DFT results

| Crystal | Symmetry | Case | Theory | Remark | Surface energy [J/m²] |
|---|---|---|---|---|---|
| (010) Cd3HgZnTe5 surface | Cm, monoclinic | 4.5 Å thin film | PBE+D3(BJ) | doubtful: it includes the strain energy of another functional's geometry | 0.32 |